Computed values

Calculations on orthorhombic MgSn2O3 in No. 62 with HSE06 yield a calculated minimum vertical gap between the valence and conduction bands of 2.04 eV and a calculated E_g (with SOC) of 1.61 eV.